crystal & space group & case & functional & computed energy band gap [eV] \\
\hline
Cs2K2Cd4AsP3 & Cm, #8 & at a pressure of 0.5 GPa & CAM-B3LYP & 3.15 \\
Sr2ZnO3 & Pnma & - & GW (G0W0@r2SCAN) & 4.47 \\
SrPbO2 & Pmmn, #59 & - & HSE & 2.06 \\
LaAgSSe & R-3m & - & HSE & 2.54 \\